Simulation summary

r²SCAN on r²SCAN+rVV10 geometries predicts that the reaction Si-C + H2O → Si-OH + H-C of one molecule with one Si-C bond in organosilicate glass (SiCOH) with CH2 as a quarter of its bridges (modelled as Si32C16O48H32) (at one 1.87 Å bond picked as typical, with the attacked Si bonded to 2 O and 2 C, and the leaving C to 2 H and 2 Si at angles of 108°, 108° and 120° to the bond) (remark: the same calculation in r2SCAN+rVV10 missed its lab check on reaction energies; the glass is a bond-switching model) has a product-state energy with the free molecule plus empty glass as the zero of energy (negative = more stable) of -0.13 eV.
HSE06-D3(BJ)//r²SCAN+rVV10 gives the reaction SiH4(g) → SiH3* + H* (dissociative adsorption) at neighbouring atoms of two dimers in one row (bare Ge and bare Ge) on clean silicon (001) surface with a 2×1 reconstruction (surface supercell of 2.36 nm²) (remark: not checked against measurements; a state with two lone dangling bonds may have a lower, spin-polarized form) a reaction energy relative to the separated reactants of -1.54 eV.
HSE06-D3(BJ)//r²SCAN+rVV10 with a ωB97M-V cluster correction predicts that the reaction O-SiHMe2* + H → O-SiMe2* + H2 (hydrogen abstraction by a radical; following O-H* + SiH2Me2 → O-SiHMe2* + H2; the grafted Si is bonded to one O of the surface) on α-cristobalite SiO2(101) slab with 4.9 single Si–OH groups per square nanometer of surface (simulation cell of area 1.63 nm²) (remark: not checked against measurements) has an overall reaction energy ΔE (isolated reactants → isolated products) of -0.35 eV, a ΔE (separated reactants → adsorbed products, before desorption) of -0.38 eV and a gaseous product desorption energy of 0.03 eV.
optB88-vdW//rev-vdW-DF2 gives formation of SiH3SiH2SiH2* and HCl* from Si3H8* and Cl* on Ni-terminated δ-Ni2Si(100), axes chosen so that b < a < c (remark: not checked against measurements; an adsorbate has partly split) a reaction energy E_rxn, non-interacting separate adsorbates of 0.55 eV.
RPBE//rev-vdW-DF2 gives the dissociation of MoO2Br* into MoO2* and Br* on Si-terminated hexagonal MoSi2(10-11) (remark: this method puts whole depositions too far uphill; the surface itself rearranges) a reaction energy E_rxn, non-interacting separate adsorbates of 0.13 eV.
optB88-vdW//rev-vdW-DF2 gives the reaction Rh(CH3CH(CH2)CH3)(CO)2* → Rh(CH3C(CH2)CH3)(CO)2* + H* on Al/Rh-terminated RhAl(110) (remark: this method puts whole depositions too far uphill) a reaction energy E_rxn, non-interacting separate adsorbates of -0.75 eV.
r²SCAN+rVV10 gives the reaction Hf(NEtMe)4 → Hf(NEtMe)3* + NEtMe* (Hf(NEtMe)4 = tetrakis(ethylmethylamido)hafnium) at a full inhibitor layer of 3-hexyne (bound by hexyne → C6H9* + ½ H2; 2.7 per nm²) on clean copper (111) surface (supercell area of 1.48 nm²) (remark: not checked against measurements) a reaction energy from the separated reactants to the adsorbed products of 1.09 eV.
ωB97M-V//r²SCAN+rVV10 predicts that the reaction [C6H4N3]* + MoO2Cl2 → Cl* + [C6H4N3]MoO2Cl at a full inhibitor layer of benzotriazole (bound by benzotriazole + OH* → C6H4N3* + H2O; 3.6 per nm²), less one molecule per cell, on amorphous Al2O3 with 7.2 OH per nm² (1.11 nm² cell) (remark: not checked against measurements; one patch of a glass that a learned potential made; the slab has a lower form) has a reaction energy from the separated reactants to the adsorbed products of -0.17 eV and an overall reaction energy, separated reactants to separated products of 0.83 eV.
RPBE//rev-vdW-DF2 predicts that the surface reaction CCHCHCCHO(ads) + O(ads) → CCHCHCCO(ads) + OH(ads) on Rh(211) (remark: not checked against measurements) has a reaction energy E_rxn, non-interacting separate adsorbates of -0.28 eV.
optB88-vdW//rev-vdW-DF2 gives the reaction Co(CH3C(CH2)CH3)Cl* → CoCl* + CH3C(CH2)CH3* on Al/Co-terminated CoAl(110) (remark: this method puts whole depositions too far uphill; the program warned about an electronic state) a reaction energy E_rxn, non-interacting separate adsorbates of -0.18 eV.
RPBE//rev-vdW-DF2 gives the reaction cyclo[CH2CH2CH2CH2CHCH]* → cyclo[CH2CH2CH2CHCHCH]* + H* on Si-terminated TiSi(210) (axes b < c < a) (remark: not checked against measurements) a reaction energy E_rxn, non-interacting separate adsorbates of 0.67 eV.
rev-vdW-DF2//r²SCAN+rVV10 predicts that the reaction Si2Cl6 → Si2Cl3* + Cl* + Cl* + Cl* (in which further bonds part too) on clean tungsten (110) surface (supercell area of 1.13 nm²) (remark: not checked against measurements; other bonds change too) has an energy change from isolated reactants to adsorbed products, surface annealed of -5.58 eV.
RPBE//rev-vdW-DF2 gives the reaction ScHCp2* → ScCp2* + H* on Al/Sc-terminated Al3Sc(111) (remark: this method puts whole depositions too far uphill) a reaction energy E_rxn, non-interacting separate adsorbates of -0.10 eV.
r²SCAN+rVV10//rev-vdW-DF2 predicts that the reaction MoCp2* → Mo(Cp)* + (Cp)* on Si-terminated Mo3Si(110) (remark: this method puts whole depositions too far uphill) has a reaction energy E_rxn, non-interacting separate adsorbates of -1.07 eV.
optB88-vdW//rev-vdW-DF2 predicts that the reaction Mo((CH3)3CN)(N(CH3)2)2* → Mo((CH3)3CN)(N(CH3)2)* + N(CH3)2* on Mo(110) (remark: this method puts whole depositions too far uphill) has a reaction energy E_rxn, non-interacting separate adsorbates of -0.36 eV.
r²SCAN on r²SCAN+rVV10 geometries gives the reaction Si-O + HCl → Si-Cl + H-O of one molecule with one Si-O bond in amorphous Si36O75H6 cell representing SiO2 with one OH per six silicon atoms (for cleavage of one 1.64 Å bond selected for a low transition-state energy, where the attacked Si has 4 O neighbors and the departing O has 2 Si neighbors, with an Si–O–Si angle of 125°) (remark: the same calculation in r2SCAN+rVV10 missed its lab check on reaction energies; the glass is a bond-switching model) a product-state energy with the free molecule plus empty glass as the zero of energy (negative = more stable) of 0.42 eV.